At the PBE level, a neutral Sc vacancy in ScCl3 (space group R-3) (under +1.5% of biaxial strain in the (0001) plane, 32-atom cell, Cl-rich) (remark: doubtful: it includes the strain energy of another functional's geometry) shows a formation enthalpy of 2.35 eV.

According to r2SCAN, a Sn_Si^{0} center (next to 1 Ge and 3 Sn) in Sn2Ge3Si3 (space group Pm) (32-atom supercell, elemental reference states) has a formation enthalpy of 0.41 eV.